| formula | symmetry | case | functional | result |
|---|---|---|---|---|
| ordered Sr$_{0.2}$Ba$_{0.8}$O | C2/m, monoclinic | - | MACE-MPA-0 (machine-learned potential) | volume 21.0 Å3/atom |
| CuScF$_4$ | P-43m, cubic | at a pressure of 4 GPa | r2SCAN | computed E$_{gap}$ 1.47 eV |